| formula | symmetry | functional | remark | net magnetic moment μ [μ_B/atom] |
|---|---|---|---|---|
| SrPdSi | P2_13 | r²SCAN | - | 0.00 |
| TiCoNi2Sb4 | P4/mmm | r²SCAN+rVV10 | the magnetic order is undecided | 0.13 |
| Cu3TaO4 | R-3 | r²SCAN | - | 0.00 |
| GaSi2 | C2/c | r²SCAN | - | 0.00 |
| YScO3 | Ibca | r²SCAN+rVV10 | - | 0.00 |
| ScW2N5 | Cm | r²SCAN | - | 0.00 |
| SrNi2C2 | I4/mmm | r²SCAN | - | 0.00 |
| SrLaGe3 | I-42d | r²SCAN | - | 0.00 |
| YMn2Co | P-1 | r²SCAN | - | 0.00 |
| AgBiO3 | R-3 | r²SCAN+rVV10 | - | 0.00 |
| Ba2MgIrO6 | P6_3mc | r²SCAN | the magnetic order is undecided | 0.00 |
| CoFe3In4O12 | P6_3/mmc | r²SCAN+U | the magnetic order is undecided | 0.00 |
| K3Sr5Nb4V4O24 | C2 | r²SCAN | - | 0.12 |
| SrLaCoSbO6 | R3 | r²SCAN+U | - | 0.00 |
| Bi2Ru2O7 pyrochlore | - | r²SCAN | - | 0.00 |
| Ca3N2 | R32 | r²SCAN | - | 0.00 |
| CdGaMoO4 | R3m | r²SCAN+U | the magnetic order is undecided | 0.43 |
| MnO3 | R-3c | r²SCAN | - | 0.25 |
| PdTe4 | R-3m | r²SCAN+rVV10 | - | 0.00 |
| Ti4Mn4Al | R-3 | r²SCAN | the magnetic order is undecided | 0.64 |
| Li3Fe2O5 | Cm | r²SCAN+U | - | 0.00 |
| Ni2Pd9InSe2 | P4/mmm | r²SCAN | the magnetic order is undecided | 0.17 |
| Bi2CoO5 | P1 | r²SCAN+U+rVV10 | - | 0.00 |
| GeSe2S | P-1 | r²SCAN | - | 0.00 |